Calculated properties

- diboron trisulfide (B2S3) (P21/c): r2SCAN+rVV10 average Bader volume per B atom 4.3 Å^3, average Bader volume per S atom 29.9 Å^3
- Te2 Zr3 (I4/mmm): r2SCAN+rVV10 average Bader volume per Zr atom 19.8 Å^3, average Bader volume per Te atom 34.3 Å^3
- KNiNpSe3 (P21/m): r2SCAN+rVV10 average Bader volume per K atom 21.0 Å^3, average Bader volume per Ni atom 13.6 Å^3, average Bader volume per Np atom 20.8 Å^3, average Bader volume per Se atom 34.7 Å^3
- hauerite (manganese disulphide) (Pa-3): r²SCAN average Bader volume per Mn atom 11.6 Å^3, average Bader volume per S atom 22.0 Å^3